DFT results

Compound	Symmetry	System	Method	Remark	Result
SiO$_{2}$ (amorphous, Si-CH$_{3}$ coverage 4.1 nm⁻²)	-	Al atom (in C2H6Al; bonded to 2 C, and to O of the surface) of reacted AlMe3 (split into C2H6Al (on O) and CH3 (on Si)), coverage 0.69 per nm²	r2SCAN ΔSCF on r2SCAN+rVV10 geometries	its lab check passed, but had no case like this; one small patch, and a learned potential made the glass; its calibration, in a metal, may not carry over; other products may be lower	core-level Al 2p3/2 binding energy (from the vacuum level of the adsorbate-free surface, calibrated to one measured line) 79.23 eV
gas-phase abstraction Rh(cod)Cp + OH → Rh(cyclo[CH2CH2CHCHCH2CHCHCH])Cp + H2O	-	cod: 1,5-cyclooctadiene	ωB97M-V//ωB97X-D3(BJ)	this method missed its lab check on activation energies	activation enthalpy at 298 K (from separated reactants, doublet path) -2.5 kJ/mol
SrZn$_{5}$	P6/mmm, #191	r2SCAN structure	HSE06	-	product ρλ of resistivity and mean free path (constant mean free path, along a) 13.2 ×10⁻¹⁶ Ω m²; product ρλ of resistivity and mean free path (constant mean free path, along c) 11.0 ×10⁻¹⁶ Ω m²; product ρλ of resistivity and mean free path (constant mean free path, from the conductivity's mean over directions) 12.4 ×10⁻¹⁶ Ω m²
amorphous InGaZnO$_{4}$ (a-InGaZnO$_{4}$)	-	O atom (bonded to 1 In, 1 Ga and 2 Zn; 3.22 Å from the defect) at an O vacancy (charge +2; the missing O was bonded to 1 In, 1 Ga and 1 Zn; nearest metals In at 2.1 Å, Zn at 2.2 Å, Ga at 2.4 Å, Zn at 2.9 Å and Zn at 3.0 Å)	HSE06 on r2SCAN geometries	such values missed their lab check; a learned potential made the glass	quadrupole coupling C_Q of ¹⁷O 2.77 MHz
gas-phase reaction Mo(CO)5(NMe3) → Mo(CO)5 + NMe3	-	-	a collision-limit estimate on CCSD(T)//PBE0-D3(BJ)	not checked against measurements	log10 of an upper bound on the high-pressure rate constant in s⁻¹ (200 °C) 2.6; log10 of an upper bound on the high-pressure rate constant in s⁻¹ (300 °C) 5.3; log10 of an upper bound on the high-pressure rate constant in s⁻¹ (400 °C) 7.2
a Si dangling bond (backed by three Si) near the interface of SiO2 on Si0.75Ge0.25(001) strained to Si	-	0.8 Å into the Si0.75Ge0.25 from interface 2, total charge 0, reaction: Si• + H2 → Si-H + H	LC-ωPBE	one path at one site in one model; the released atom ends up bonded, not free; an end point may not be fully relaxed; the same calculation in HSE06 missed its lab check	energy of the initial state relative to the neutral dangling bond alone and H2 in the gas 0.30 eV; energy of the transition state relative to the neutral dangling bond alone and H2 in the gas 1.45 eV; reaction energy from separated reactants to separated products 1.03 eV
(2×1)-reconstructed Si(100) surface with each dimer atom capped by one H	-	surface Si atom (bonded to H and 2 Si, and to Sn of the adsorbate; 0.1 Å above the adsorbate-free surface's top heavy atom) beside reacted Sn(NMe2)4 (split into C6H18N3Sn (on Si) and C2H6N (on Si)), coverage 0.85 per nm²	r2SCAN on r2SCAN+rVV10 geometries	other products may be lower	Bader charge of Si (ground state) 0.48 e; Bader charge of Si (with the core hole, counting its charge) -0.58 e
single gas-phase pair of neutral Al and Sn atoms	-	lowest electronic state found, spin-unrestricted	scalar-relativistic r2SCAN	-	expectation value of S² (2 Å apart) 0.78; expectation value of S² (2.2 Å apart) 3.75; expectation value of S² (2.4 Å apart) 3.75